First-principles data

Task: estimate the DFT-LDA result for Mn2FePtNi4 (space group Cmmm, orthorhombic).
Answer: density of states within about 0.4 eV of the Fermi energy 1.180 states/eV per atom, near-EF spin polarization -4.78 % and largest local magnetic moment (spin contribution) 3.218 μB

Task: estimate the r2SCAN+D3(BJ) result for the point defect Va_W^{0} in NbW2Mo5 (space group I4/mmm, tetragonal) (supercell of 32 atoms).
Answer: density of states within about 0.4 eV of the Fermi energy 0.577 states/eV per atom

Q: What does vdW-DF-C09 give for the point defect Va_Ir^{0} in Ba2Ir2SnSi (space group P4mm, tetragonal) (supercell of 24 atoms)?
A: The density of states within about 0.4 eV of the Fermi energy is 0.590 states/eV per atom.

Task: estimate the GGA-PBEsol result for HfZr11Al12 (space group Imm2, orthorhombic).
Answer: density of states within about 0.4 eV of the Fermi energy 0.811 states/eV per atom